DFT results

A Sb substitutional on Mo (Sb(Mo)) (next to 6 S) in Mo3CrS4Se4 in P3m1 (1 out of 9) was studied in LDA (remark: doubtful: it includes the strain energy of another functional's geometry), where its substitution energy equals 5.2 eV. Within MS2, an In substitutional on Zn (In(Zn)) (site 2 of 3) in MgZnO2 in Cm (1 out of 9) (remark: doubtful: it includes the strain energy of another functional's geometry) is found to have a substitution energy of 1.0 eV. Within r²SCAN, a Li substitutional on Cu (Li(Cu)) in Pt3CuAl4 in R3 (1 out of 4) is found to have a substitution energy of -0.3 eV. A Sb substitutional on Se (Sb(Se)) in HfSn2S5Se in P3m1 (1 out of 4) was studied in PBE+D3(BJ), where its substitution energy equals 1.4 eV. Within PBEsol, S substituting for P (next to 6 Mn and 3 Ni) in MnNiP in P-62m (1 in 9) is found to have a substitution energy of 1.0 eV. Within revPBE+D3, a Cl substitutional on O (Cl(O)) (4-fold site) in AgCu7O4 in P2/m (1 out of 8) (remark: doubtful: it includes the strain energy of another functional's geometry) is found to have a substitution energy of 1.7 eV. A Cu substitutional on Mn (Cu(Mn)) in KMn2As2 in I4/mmm (1 out of 10) was studied in PET-OMat-S (machine-learned potential), where its substitution energy equals 0.2 eV. An As substitutional on Sn (As(Sn)) (next to 4 Sn) in Sn2Si in Imma (1 out of 20) was studied in PET-MAD-S 1.6 (machine-learned potential), where its substitution energy equals -0.1 eV. Se substituting for Sb (site 3 of 6) in InAlSb2 in P3m1 (1 in 18) was studied in PBEsol (remark: doubtful), where its substitution energy equals -0.3 eV. Within PBEsol, a Sn substitutional on Nb (Sn(Nb)) (14-fold site) in TiNb2Mo4 in Cm (1 out of 8) is found to have a substitution energy of -0.2 eV. A B substitutional on Si (B(Si)) (next to 4 Si) in GeSi3 in P-4m2 (1 out of 24) was studied in LDA (remark: doubtful: it includes the strain energy of another functional's geometry), where its substitution energy equals 0.6 eV. Within PBEsol, a Mg substitutional on K (Mg(K)) in rhombohedral perovskite potassium niobate (1 out of 7) is found to have a substitution energy of 0.5 eV.